First-principles data

Formula; Space group; System; Functional; Remark; Result
monoclinic ZrO2; P21/c; F on O's site next to interstitial H, charge 0, on the O site with 3 Zr at 2.05 to 2.16 Å, atom: Zr with 1 H at 2.01 Å, 6 O at 2.10 to 2.26 Å and 1 F at 2.20 Å, 2.0 Å from the defect; HSE06 ΔSCF on r2SCAN geometries; such values missed their lab check, which had only other elements; change in zirconium 3d binding energy from its perfect-crystal value -0.12 eV
low quartz (SiO2); -; complex of a P atom occupying a Si lattice site and a Zr atom occupying a Si lattice site (P_Si–Zr_Si), charge +1, atom: Zr with 4 O at 1.91 to 2.03 Å, part of the defect; r2SCAN ΔSCF; such values missed their lab check, which had only other elements; "Zr 3d binding energy minus that of zirconium substituting for silicon in charge state 0 1.24 eV; Zr 3d initial-state CLS vs. Zr_Si (q = 0) 1.26 eV; core-hole screening contribution to the Zr 3d binding-energy shift with respect to substitutional Zr_Si with charge 0 -0.02 eV"
a-ZrO2/a-Al2O3 stack; -; "Zr atom (bonded to 1 H at 1.89 Å and 6 O at 2.08 to 2.33 Å; bonded to the added H; 1.6 Å into the amorphous ZrO2 from the interface) at interstitial H (charge -1; 0.3 Å into the amorphous ZrO2 from the interface) in a stack"; HSE06 ΔSCF; "atoms' shifts narrowly missed their lab check; one small model of the interface"; EB − ⟨EB⟩ for Zr 3d (average taken inside the amorphous ZrO2 without the defect) -0.53 eV
HfZrO4; Pc; Ta atom occupying a Hf lattice site (Ta_Hf), polar orthorhombic phase, Hf and Zr in alternate (001) planes, charge +1, atom: Zr with 7 O at 2.08 to 2.26 Å, 3.7 Å from the defect; r2SCAN ΔSCF; such values missed their lab check, which had only other elements; "change in zirconium 3d binding energy from its perfect-crystal value 0.22 eV; initial-state term of ΔEB(Zr 3d) (defective minus perfect crystal) 0.24 eV; screening contribution to the Zr 3d binding-energy shift with respect to the pristine crystal -0.02 eV"
alpha-Al2O3; -; complex of a Zr atom occupying an Al lattice site and an interstitial H atom (Zr_Al–H_i), charge 0, atom: Zr with 1 H at 1.73 Å and 6 O at 2.02 to 2.19 Å, part of the defect; HSE06 ΔSCF on r2SCAN geometries; such values missed their lab check, which had only other elements; Zr 3d binding energy minus that of zirconium substituting for aluminum in charge state +1 -1.93 eV
a-ZrO2/a-SiO2 stack; -; "Zr atom (bonded to 5 O at 1.98 to 2.16 Å; 0.9 Å into the amorphous ZrO2 from the interface) in a stack"; HSE06 ΔSCF; "atoms' shifts narrowly missed their lab check; one small model of the interface"; Zr 3d BE shift (reference: mean peak position inside the amorphous ZrO2 film) 0.25 eV
a-Hf0.5Zr0.5O2/a-SiO2 stack; -; "Zr atom (bonded to 6 O at 1.99 to 2.58 Å; 5.7 Å into the amorphous Hf0.5Zr0.5O2 from the interface) in a stack"; PBEsol ΔSCF on HSE06 geometries; "atoms' shifts narrowly missed their lab check; one small model of the interface"; "Zr 3d BE shift (reference: mean peak position inside the amorphous Hf0.5Zr0.5O2 film) -0.05 eV; initial-state Zr 3d core-level shift with respect to the average line position inside the a-Hf0.5Zr0.5O2 -0.07 eV; final-state contribution to the Zr 3d core-level shift relative to the mean line inside the amorphous Hf0.5Zr0.5O2 0.02 eV"
metal-insulator-metal stack (amorphous ZrO2, TiN(001) electrodes, O excess of 5.2 atoms/nm²); -; "Zr atom (bonded to 6 O at 2.07 to 2.24 Å and 1 N at 2.71 Å; 2.7 Å into the amorphous ZrO2 from the electrode's outer plane) in a stack"; LAK ΔSCF on r2SCAN geometries; "atoms' shifts narrowly missed their lab check; one small model of the interface; a final state screened by an electron from the metal, up to 1 eV under the poorly screened one; the shift's zero is unsure by a few tenths of an eV"; Zr 3d BE shift (reference: mean peak position in amorphous ZrO2, 3–5.5 Å from the metal) 0.15 eV